Calculated properties

| Compound | Symmetry | Case | Functional | Remark | Result |
|---|---|---|---|---|---|
| phosphorus-doped oxide (PSG) with 1 P per 8 Si (Si₃₂P₄O₇₄ cell) | - | one Ar atom, at one cell's bottleneck, in a ring of 9 Si, 1 P and 10 O atoms, centred 1.56 Å from the nearest atom of the undisturbed glass, closest contact Ar to O 2.63 Å, at the transition state | r2SCAN+rVV10 | the glass is a bond-switching model | Bader atomic charge Q(Ar) -0.01 e; maximum atomic displacement of the glass 1.23 Å; glass strain energy 1.02 eV |
| amorphous Zr2Al2O7 | - | one Ar atom, at one cell's lowest site, centred 2.5 Å from the nearest atom of the undisturbed glass, closest contact Ar to O 2.64 Å, at rest | r2SCAN+rVV10 | a learned potential made the glass | Bader atomic charge Q(Ar) -0.04 e; maximum atomic displacement of the glass 0.20 Å; glass strain energy 0.21 eV |
| a-As₂Se₃ | - | one Ar atom, site of lowest insertion energy in one supercell, nearest atom of the unperturbed glass 3.25 Å from its center, tightest contact Ar–Se 3.57 Å, thermal motion neglected | r2SCAN+rVV10 | a learned potential made the glass | Bader atomic charge Q(Ar) -0.03 e; maximum atomic displacement of the glass 0.36 Å; glass strain energy 0.04 eV |
| additional Ar atom in a-TaN | - | in one cell, at the highest saddle of the easiest endless path, with nearby atoms Ta 2.41, Ta 2.43, N 2.45, Ta 2.47, N 2.48, N 2.56, Ta 2.57, N 2.60 Å away | DFT (r2SCAN) | a learned potential made the glass | AIM charge of Ar -0.15 e; estimated partial volume per Ar atom 20.4 Å^3; max. host atom displacement (N moves most) 2.10 Å |
| Mo₃Si | No. 223 | Ar bound to the Mo vacancy, Ar with 10 Mo and 4 Si neighbors | DFT (r2SCAN) | - | partial charge on argon from Bader analysis -0.30 e; V_Bader(Ar) 13.6 Å^3 |
| ScAl | No. 221 | interstitial argon (Arᵢ) diffusion, transition state (highest barrier) for 3D diffusion, Ar surrounded by 4 Sc and 3 Al, host Sc/Al off their lattice positions | DFT (r2SCAN) | - | partial charge on argon from Bader analysis -0.44 e; V_Bader(Ar) 16.8 Å^3 |
| amorphous GeO2 | - | one Ar atom, at one cell's bottleneck, in a ring of 7 Ge and 7 O atoms, centred 1.51 Å from the nearest atom of the undisturbed glass, closest contact Ar to O 2.69 Å, at the transition state | r2SCAN+rVV10 | a learned potential made the glass | Bader atomic charge Q(Ar) -0.01 e; maximum atomic displacement of the glass 1.45 Å; glass strain energy 1.22 eV |